Simulation summary

Formula & Symmetry & Functional & Result \\
\hline
C10H18O4Sn2 & P-1 & r2SCAN+rVV10 & in-plane electron mass 41 m_0; conduction-band density-of-states effective mass 14 m_0; conduction-band effective DOS at room temperature 1.4e+21 cm⁻³; E$_{CB2}$ − E$_{CB1}$ 0.00 eV; m$_h$* 3.8 m_0; in-plane m$_h$* 2.6 m_0 \\
C$_{14}$H$_{14}$Mn$_2$N$_2$O$_{16}$P$_2$ & P$\bar{1}$ & r2SCAN+rVV10 & in-plane electron mass 1.5 m_0; conduction-band density-of-states effective mass 3.2 m_0; conduction-band effective DOS at room temperature 1.4e+20 cm⁻³; energy offset of the next same-spin conduction band 0.03 eV; density of states effective mass of holes 12 m_0; VB effective density of states at room temperature 1e+21 cm⁻³ \\
YPTeS$_3$ & P$\bar{1}$ & r2SCAN+rVV10 & in-plane electron mass 0.69 m_0; conduction-band density-of-states effective mass 1.4 m_0; conduction-band effective DOS at room temperature 4e+19 cm⁻³; E$_{CB2}$ − E$_{CB1}$ 0.53 eV; m$_h$* 2.5 m_0; in-plane m$_h$* 2.6 m_0 \\
CuSe2Cl & P21/c & r2SCAN+rVV10 & in-plane electron mass 0.94 m_0; conduction-band density-of-states effective mass 0.95 m_0; conduction-band effective DOS at room temperature 2.3e+19 cm⁻³; E$_{CB2}$ − E$_{CB1}$ 0.23 eV; m$_h$* 1.7 m_0; in-plane m$_h$* 1.1 m_0 \\
AuSnF$_6$ & P$\bar{1}$ & r2SCAN+rVV10 & in-plane electron mass 31 m_0; conduction-band density-of-states effective mass 22 m_0; conduction-band effective DOS at room temperature 2.7e+21 cm⁻³; energy offset of the next same-spin conduction band 0.99 eV; m$_h$* 14 m_0; in-plane m$_h$* 10 m_0 \\
InI$_2$Br & P$\bar{1}$ & r2SCAN+rVV10 & in-plane electron mass 0.86 m_0; conduction-band density-of-states effective mass 1.6 m_0; conduction-band effective DOS at room temperature 4.9e+19 cm⁻³; E$_{CB2}$ − E$_{CB1}$ 0.59 eV; m$_h$* 2.3 m_0; in-plane m$_h$* 2.1 m_0 \\
LiCl·2H$_2$O & P2$_1$/c & r2SCAN+rVV10 & in-plane electron mass 0.51 m_0; conduction-band density-of-states effective mass 0.51 m_0; conduction-band effective DOS at room temperature 9e+18 cm⁻³; E$_{CB2}$ − E$_{CB1}$ 1.65 eV; m$_h$* 5.7 m_0; in-plane m$_h$* 4.3 m_0 \\
BaPdCl$_5$ & Immm & r2SCAN+rVV10 & in-plane electron mass 0.090 m_0; conduction-band density-of-states effective mass 2.2 m_0; conduction-band effective DOS at room temperature 8.2e+19 cm⁻³; energy offset of the next same-spin conduction band 0.34 eV; m$_h$* 0.12 m_0; in-plane m$_h$* 0.079 m_0 \\